a-InGaZnO4 cooled at a rate of 270 × 10¹² K/s, O atom (bonded to 1 In and 2 Ga; 2.74 Å from the defect) at interstitial H (charge -1; as H on metal; nearest metals Ga at 1.6 Å, Ga at 2.3 Å, In at 2.5 Å, Ga at 3.0 Å and Ga at 3.2 Å) | LAK on r2SCAN geometries (remark: such values missed their lab check; a learned potential made the glass; usually not the lowest form at this charge) | nuclear quadrupole coupling constant C_Q of ¹⁷O 3.76 MHz